Computed values

Task: estimate the HSE06 on r2SCAN+rVV10 geometries result for Gd in place of Hf at the 180° domain wall on (010) in polar orthorhombic (Pca21) Hf0.5Zr0.5O2 (with the tetragonal pattern reversed and the polar layers in register, which is locally Pbca, cations ordered in planes that alternate along c, charge -1, defect at (0, 0, 0) of the non-polar parent's cell, one defect per 53 Å² of wall, wall moving with oxygen crossing the cation plane) (remark: not checked against measurements).
Answer: intrinsic domain-wall motion barrier (no defect) for the same wall area 0.849 eV

Task: estimate the LDA on r2SCAN+rVV10 geometries result for substitutional Sc on the Ga site with a paired N vacancy at the 180° domain boundary on the (21-30) plane in wurtzite GaN (an IDB* with a kink every 2½ cells, whose step moves those kinks, charge +1, defect at (0.333, 0.667, 0) and (0.333, 0.667, -0.5) of the non-polar parent's cell, one defect per 87 Å² of wall) (remark: not checked against measurements).
Answer: intrinsic domain-wall motion barrier (no defect) for the same wall area 1.146 eV

Q: What does r2SCAN on r2SCAN+rVV10 geometries give for Y_Hf–V_O pair at the 180° (010) DW in polar o-phase HfO<sub>2</sub> (Pca2_1) (with the tetragonal pattern reversed and the polar layers in register, which is locally Pbca, charge +1, defect at (0, 0, 0) and (-0.25, -0.25, 0.25) of the non-polar parent's cell, 3-fold O site, one defect per 53 Å² of wall, wall moving with oxygen crossing the cation plane) (remark: not checked against measurements)?
A: The intrinsic domain-wall motion barrier (no defect) for the same wall area is 0.856 eV.

Q: What does LDA on r2SCAN+rVV10 geometries give for Co in place of Zn at the 180° domain wall on (21-30) in wurtzite ZnO (an IDB* with a kink every 2½ cells, whose step moves those kinks, charge 0, one defect per 89 Å² of wall) (remark: not checked against measurements)?
A: The intrinsic domain-wall motion barrier (no defect) for the same wall area is 0.524 eV.